DFT-r2SCAN run on rutile-type zirconia (P4₂/mnm, no. 136) finished: theoretical density = 5.302 g/cm^3, mean NN distance = 2.105 Å, a-axis lattice constant = 4.868 Å, unit cell dimension c = 3.257 Å, average nearest-neighbor distance at the 6-coordinate Zr site = 2.106 Å; vs observed: ZrO2 (baddeleyite, P21/c): density = 5.826 g/cm³
DFT-r2SCAN run on AuMgZn (Imma, no. 74) finished: theoretical density = 9.220 g/cm^3, mean NN distance = 2.739 Å, a-axis lattice constant = 5.099 Å, b = 5.490 Å, unit cell dimension c = 7.377 Å, average nearest-neighbor distance at the 12-coordinate Au site = 2.861 Å
DFT-HSE06 run on Pb2MgS3 (P-3m1) finished: theoretical density = 6.301 g/cm^3, mean NN distance = 2.819 Å, a-axis lattice constant = 4.022 Å, unit cell dimension c = 10.06 Å, average nearest-neighbor distance at the 6-coordinate Pb site = 2.955 Å
DFT-HSE06 run on P₂Ru₃Ti₂ (R3m, no. 160) finished: theoretical density = 7.867 g/cm^3, mean NN distance = 2.463 Å, a-axis lattice constant = 4.097 Å, unit cell dimension c = 20.08 Å, d_avg (P site to first-shell neighbours) = 2.716 Å
DFT-r2SCAN run on Ta3Pd (Pm-3n) finished: theoretical density = 15.60 g/cm^3, mean NN distance = 2.662 Å, a-axis lattice constant = 5.171 Å, average nearest-neighbor distance at the 12-coordinate Pd site = 2.890 Å
HSE06+D3 run on Al₂Br₂STe (P1̄, no. 2) finished: theoretical density = 3.295 g/cm^3, mean NN distance = 2.323 Å, a-axis lattice constant = 8.075 Å, b = 7.798 Å, unit cell dimension c = 7.719 Å, average distance d_avg from Te to the 3 nearest atoms = 2.649 Å
DFT-r2SCAN run on Ag₃CuLa₂ (Cm, no. 8) finished: theoretical density = 7.902 g/cm^3, mean NN distance = 2.857 Å, a-axis lattice constant = 10.79 Å, b = 4.736 Å, unit cell dimension c = 7.363 Å, angle between the a and c axes of the conventional cell = 132.0 °
DFT-r2SCAN run on BeCd₅Se₂Te₄ (P3m1, no. 156) finished: theoretical density = 5.540 g/cm^3, mean NN distance = 2.664 Å, a-axis lattice constant = 4.418 Å, unit cell dimension c = 21.98 Å, average nearest-neighbor distance at the 4-coordinate Be site = 2.597 Å
DFT-r2SCAN run on La6LuScO2 (Fm-3m), -1% biaxial strain in the (001) plane finished: theoretical density = 6.685 g/cm^3, mean NN distance = 2.768 Å, shortest center-to-vertex distance in the Lu coordination polyhedron = 3.602 Å, maximum distance from Lu to its first-shell neighbors = 3.638 Å, strain perpendicular to the (001) plane = 0.917 %
DFT-r2SCAN run on MgRhZr (P4/nmm, no. 129) finished: theoretical density = 6.645 g/cm^3, mean NN distance = 2.767 Å, a-axis lattice constant = 3.275 Å, unit cell dimension c = 10.18 Å, average nearest-neighbor distance at the 12-coordinate Rh site = 2.941 Å
DFT-r2SCAN run on SrLaPd2As2 (P-3m1) finished: theoretical density = 7.068 g/cm^3, mean NN distance = 2.763 Å, a-axis lattice constant = 4.345 Å, unit cell dimension c = 8.465 Å, average nearest-neighbor distance at the 3-coordinate Pd site = 2.509 Å
DFT-r2SCAN run on HfLi (P4/nmm) finished: theoretical density = 7.249 g/cm^3, mean NN distance = 2.968 Å, a-axis lattice constant = 3.115 Å, unit cell dimension c = 8.756 Å, average nearest-neighbor distance at the 12-coordinate Li site = 3.102 Å
DFT-r2SCAN run on BiCa₄ISe₂ (I4/mmm, no. 139) finished: theoretical density = 4.481 g/cm^3, mean NN distance = 3.074 Å, a-axis lattice constant = 6.212 Å, unit cell dimension c = 12.56 Å, average nearest-neighbor distance at the 6-coordinate Se site = 3.119 Å
DFT-r2SCAN run on RhBiS (P213) finished: theoretical density = 9.656 g/cm^3, mean NN distance = 2.523 Å, a-axis lattice constant = 6.185 Å, average nearest-neighbor distance at the 6-coordinate Rh site = 2.574 Å; vs observed: density = 9.88 g/cm³ (pyrite-type derivative, 298 K, X-ray density), a = 6.138 Å (pyrite-type derivative, 298 K)
DFT-r2SCAN run on NaRhCl6 (R-3) finished: theoretical density = 3.027 g/cm^3, mean NN distance = 2.369 Å, a-axis lattice constant = 6.266 Å, unit cell dimension c = 16.39 Å, d_avg (Cl site to first-shell neighbours) = 2.308 Å
DFT-r2SCAN run on cubic Ca2Sn (Fm-3m), -1% uniaxial strain along [001] finished: theoretical density = 3.086 g/cm^3, mean NN distance = 3.263 Å, shortest center-to-vertex distance in the Ca coordination polyhedron = 3.263 Å, maximum distance from Ca to its first-shell neighbors = 3.263 Å, strain averaged over the two transverse directions = 0.179 %; vs observed: unstrained Ca2Sn (Pnma): density = 3.47 g/cm³ (single crystal, 273 K)